Calculated properties

Cu3Se2 (Cmm2), -1.2% biaxial strain in the (001) plane by r2SCAN -> a 8.851 angstrom, length of lattice vector b 8.852 angstrom, lattice constant c 4.390 angstrom, crystallographic density D_x 6.731 g/cm³, nearest-neighbor distance averaged over all atoms 2.437 angstrom, minimum first-shell coordination distance d_min of Cu 2.419 angstrom; vs expt.: unstrained Cu3Se2 (umangite, P-421m): density 6.604 g/cm³ (X-ray density)
SnSi3O8 (P2/m, #10), uniaxial ε_[001] = +1.5%, ε_⊥ = 0 by PBEsol -> CBM effective mass 0.40 m_0
GaBNP (P-6m2, #187), under biaxial strain of -2.4% in the (0001) plane by PBE+D4 -> strain energy per atom 32.92 meV per atom, direction-averaged in-plane stress σ_ip (positive for tension) -16.13 GPa
GeBiSbTe4 (C2/m, #12), under biaxial strain of +0.5% in the (010) plane by r2SCAN -> strain energy per atom 0.406 meV per atom, direction-averaged in-plane stress σ_ip (positive for tension) 0.416 GPa